tetragonal Nb6VMo (I4/mmm, tetragonal) / r2SCAN / absorption of a small sphere in water (400 to 700 nm): 12 μm²/μm³ / absorption of a small sphere in water (700 to 1350 nm): 4.1 μm²/μm³
monoclinic Rb3Tl2InCl6 (C2/m, monoclinic) / r2SCAN+rVV10 / volume: 33.6 Å³/atom